{"compound": "famatinite-type Cu3SbSe4", "system": "substitutional Mg on the Sb site, 1-in-4 replacement", "method": "PET-OMat-S (machine-learned potential)", "substitution energy [eV]": -1.45}
{"compound": "intermetallic CaNiGa4(001) surface", "space_group": "Pmma", "system": "13.6-Å-thick slab", "method": "r2SCAN", "density of states within about 0.2 eV of the Fermi level [states/eV per atom]": 0.281}
{"compound": "intermetallic HfAu5(010) surface", "space_group": "Cmmm", "system": "18.1-Å-thick slab", "method": "MS-PBEl", "density of states within about 0.2 eV of the Fermi level [states/eV per atom]": 0.458}
{"compound": "intermetallic Sc3TiIr4(110) surface", "space_group": "P4/mmm", "system": "8.7-Å-thick slab", "method": "r2SCAN", "surface energy [J/m²]": 2.02}
{"compound": "orthorhombic BeSiN2", "space_group": "Pna21", "system": "Ag substituting for Si, 1 in 8", "method": "r²SCAN+D3(BJ)-ATM", "remark": "doubtful: it includes the strain energy of another functional's geometry", "substitution energy [eV]": 10.22}
{"compound": "β-vanadium pentoxide", "system": "substitutional Br on the O site (site 5 of 5), 1-in-20 replacement", "method": "r²SCAN+D3(BJ)", "net spin moment of the cell [μB]": 1}
{"compound": "Sc5Se4S", "space_group": "I4/m", "system": "neutral S-on-Se antisite, 30-atom cell", "method": "HSE06", "remark": "doubtful: the average over energy may be far from the value at the Fermi level itself, and can even change the other way", "density of states within about 0.4 eV of the Fermi level [states/eV per atom]": 0.353}
{"compound": "Sn7GeS2Se4Te2", "space_group": "I4mm", "method": "PBEsol", "volume [Å³ per atom]": 26.8}
{"compound": "zirconium cobalt germanide Zr2CoGe", "space_group": "P2_1/m", "system": "(001)-oriented surface, 20.6-Å-thick slab", "method": "r²SCAN+rVV10", "density of states within about 0.2 eV of the Fermi level [states/eV per atom]": 0.838}
{"compound": "HfTa3C2", "space_group": "P63/mmc", "system": "neutral Ta interstitial, 48-atom cell", "method": "r²SCAN+rVV10", "density of states within about 0.4 eV of the Fermi level [states/eV per atom]": 0.484}
{"compound": "hafnium zirconium carbide Hf5Zr3C8", "space_group": "P3m1", "system": "neutral C vacancy defect (site 8 of 8), 48-atom host supercell", "method": "r2SCAN", "mean outward shift of the defect site's first shell of neighbours [Å]": 0.009, "largest shift of a host atom [Å]": 0.134}
{"compound": "potassium titanium fluoride K2TiF5", "space_group": "Immm", "method": "r2SCAN", "net magnetic moment [μB per atom]": 0.12}